Cd(OH)F (Pnma)
functional: hybrid DFT (HSE06)
computed smallest direct band-gap energy Eg,dir: 3.75 eV
computed band gap in the presence of spin-orbit coupling: 3.75 eV

Pt2Hf7N6 (P63/mmc)
functional: DFT (r2SCAN)
G: 106 GPa
Young modulus: 273 GPa

high-temperature monoclinic bismuth phosphate(010) surface
functional: r2SCAN+rVV10
E_surf: 0.57 J m⁻²

Nb6Si2O11 (C2/m)
functional: DFT (r2SCAN)
E_f: -2.43 eV per atom

TlIn2F7 (C2/m), (201) surface
functional: r2SCAN+rVV10
remark: perhaps lowered by a distortion
E_surf: 0.49 J m⁻²

β1-Cu3Al (Fm-3m), Mg in dilute solid solution
functional: DFT (r2SCAN)
enthalpy of solution of Mg substituting for Al: 0.05 eV
solution energy of Mg on the Al site at saturation: 0.35 eV
misfit volume of substitutional magnesium on the aluminum sublattice: 3.2 Å3

Cs2GeSe3 (C2/m)
functional: r2SCAN+rVV10
smallest splitting between the lowest and next conduction bands near the conduction band minimum: 0.42 eV
electron effective mass in the lightest direction: 1.34 m_e
largest principal value of the conduction-band effective mass tensor: 3.46 m_e
splitting between the spin-up and spin-down conduction band minima: 0.00 eV
energy of the next band above the CBM at the same k-point, relative to the CBM: 0.75 eV
smallest separation ΔE_min to the next band for near-edge hole states: 0.01 eV

Ti2Co2GeTe (P-4m2)
functional: DFT (r2SCAN)
electronic contribution to the dielectric constant from r2SCAN: 18.70

NaY2S3 (P-3m1)
functional: DFT-PBEsol
mean atomic volume: 21.4 Å³ per atom

ZnWN2 (P63mc)
functional: hybrid DFT (HSE06)
computed smallest direct band-gap energy Eg,dir: 1.99 eV
computed band gap in the presence of spin-orbit coupling: 0.58 eV

Sc4Ta3C7 (R-3m)
functional: DFT-PBEsol
E_f: -0.68 eV per atom

Ce7Y2Pt2Pa2O24 (Immm)
functional: DFT (r2SCAN)
G: 73 GPa
Young modulus: 194 GPa

Pd3Sn2Ge (Pnma)
functional: DFT (r2SCAN)
E_f: -0.45 eV per atom

ordered Mn3Ge0.5Si0.5 (P4/mmm)
functional: DFT (r2SCAN)
γ (most stable face and termination): 1.44 J m⁻²
work function of the most stable termination of the lowest-energy surface: 4.47 eV

HfTa3SiB3O16 (P-4m2)
functional: DFT (r2SCAN)
E_f: -2.99 eV per atom

Mg4Hf2C (P-3m1)
functional: DFT (r2SCAN)
E_f: -0.33 eV per atom

Hg2AlBr5 (P21), neutral vacant Hg site (Vac_Hg)
functional: r2SCAN+rVV10
vacancy-induced Δμ_tot: 0.00 Bohr magnetons

Ag16PtUTa14O48 (R-3)
functional: r2SCANh
E_f: -2.16 eV per atom

Rb2MgSnO4 (I-4)
functional: hybrid DFT (HSE06)
E_f: -1.84 eV per atom

perovskite thallium manganese fluoride
functional: r2SCAN+U
max. atomic moment: 4.26 Bohr magnetons
magnetization: 0.00 T
FM stabilisation energy against the most favourable competing order: -26 meV per magnetic atom
expt.: ordered moment = 4.9 μB (cubic perovskite, for Mn, 4.2 K, neutron diffraction)

Ag16Al8B7PSe32 (P-4)
functional: r2SCANh
E_f: -0.44 eV per atom

K10Na8Ge16O(1-10) surface (P1)
functional: DFT (r2SCAN)
E_surf: 0.27 J m⁻²

ZrTe4 (P4/mcc)
functional: r2SCAN+rVV10
mean atomic volume: 31.5 Å³ per atom

MnFe3GeTe2Br2 (P3m1)
functional: DFT (r2SCAN)
remark: the magnetic order is undecided
magnetic moment: 0.22 Bohr magnetons per atom